Computed values

low-density a-InGaZnO4 (ρ = 5.53 g/cm³), O atom (bonded to 1 Ga and 2 Zn; 2.67 Å from the defect) at an O vacancy holding one H (charge -1; as H on metal; the missing O was bonded to 2 In and 1 Zn; nearest metals Zn at 1.7 Å, In at 1.7 Å, In at 2.3 Å, Zn at 3.2 Å and In at 3.3 Å); r2SCAN meta-GGA (remark: not checked against measurements; a learned potential made the glass; metals trap two of the electrons, and in HSE06 such forms are almost never as stable as charge +1; without the cell's charged background, about 0.2 eV higher per unit of positive charge; with the core hole its sign may differ); ΔE_B(O 1s, initial state) with respect to the pristine-film O average -0.10 eV; O 1s binding energy shift in the initial-state approximation, relative to the same atom without the defect -0.15 eV
non-crystalline In–Ga–Zn oxide with [In]:[Ga]:[Zn] = 1:3:6, O atom (bonded to 1 Ga and 3 Zn; 3.84 Å from the defect) at an O vacancy holding one H (charge +1; as H on metal; the missing O was bonded to 1 In, 1 Ga and 1 Zn; nearest metals Ga at 2.0 Å, Zn at 2.3 Å, In at 2.7 Å, Zn at 3.3 Å and Zn at 3.5 Å); r2SCAN meta-GGA (remark: not checked against measurements; a learned potential made the glass; includes a lasting rearrangement of the glass; without the cell's charged background, about 0.2 eV higher per unit of positive charge; with the core hole its sign may differ); ΔE_B(O 1s, initial state) with respect to the pristine-film O average 0.58 eV; O 1s binding energy shift in the initial-state approximation, relative to the same atom without the defect 0.21 eV